Compound	Case	Theory	Remark	C_Q(⁷¹Ga) [MHz]
amorphous InGaZnO4 of low density (5.24 g/cm³)	Ga atom (bonded to 4 O; 3.57 Å from the defect) at an O vacancy holding one H (charge +1; as H on metal; the missing O was bonded to 1 Ga and 2 Zn; nearest metals Ga at 1.6 Å, Zn at 2.0 Å, Zn at 2.1 Å, Zn at 3.4 Å and Ga at 3.6 Å)	HSE06 on r²SCAN geometries	such values missed their lab check; a learned potential made the glass; the sign means little, as η is near 1	-23.1